Calculated properties

Task: estimate the rVV10 result for WZrS2Se2 in #156 (+0.8% equibiaxial strain in (0001)).
Answer: density of states within about 0.2 eV of the Fermi level 0.330 states/eV per atom, energy relative to the unstrained cell 1.705 meV/atom and mean in-plane stress, positive in tension 1.501 GPa

Task: estimate the PET-OMat-S (machine-learned potential) result for Be3ZnSe3Te in #6.
Answer: formation energy -0.61 eV per atom

Q: What does r²SCAN give for Na2LiH3I2ClBr3 in P1?
A: The volume is 29.5 Å³ per atom.

Task: estimate the MS1 result for Cd2Nb2S7 in C2/m.
Answer: calculated band gap 0.74 eV

Task: estimate the SevenNet-0 (machine-learned potential) result for NaZrAsO5 in #15.
Answer: shear modulus (Hill average) 29.40 GPa, Young's modulus (Hill average) 75.00 GPa, Poisson's ratio (Hill average) 0.275, longitudinal speed of sound in a polycrystal 4.951 km/s, transverse speed of sound in a polycrystal 2.756 km/s and elastic Debye temperature 375.3 K

Task: estimate the MS1 result for SrCdZn intermetallic in #129 (remark: doubtful: it includes the strain energy of another functional's geometry).
Answer: formation energy -0.23 eV per atom

Task: estimate the PBEsol+DMFT result for VTa2 intermetallic in #139.
Answer: largest lasting moment of a d shell in the paramagnet 0.456 μB, largest instantaneous moment of a d shell 1.889 μB and mass enhancement of the quasiparticles 1.212

Q: What does mBEEF give for HfZrMoRh intermetallic in #99?
A: The volume is 17.5 Å³ per atom.

Task: estimate the r2SCAN+D3(BJ) result for Bi3InS6 (bismuth indium sulfide) in #160 (+1.5% equibiaxial strain in (0001)).
Answer: lowest optical phonon at the zone centre (negative if imaginary) 17.75 cm⁻¹

Task: estimate the optB86b-vdW result for Sn4CdPbS2Te4 in #8.
Answer: calculated smallest direct gap 0.495 eV

Task: estimate the r2SCAN+rVV10 result for WOCl4 (tungsten oxytetrachloride) in #79.
Answer: lowest optical phonon at the zone centre (negative if imaginary) 85.29 cm⁻¹

Q: What does PBEsol give for ordered YTe0.75Se1.25 in #42?
A: The calculated band gap is 0.00 eV.